Computed values

1. hexagonal Hf5Ga4 (P63/mcm): GGA-PBEsol incompressibility 125 GPa
2. monoclinic La4Li4SiGe3 (C2): r²SCAN incompressibility 51 GPa
3. Cu3Au-type ScIr3, at 2 GPa: LDA incompressibility 298 GPa
4. hexagonal CaIr2In9 (P6/mmm): MACE-MPA-0 (machine-learned potential) incompressibility 55 GPa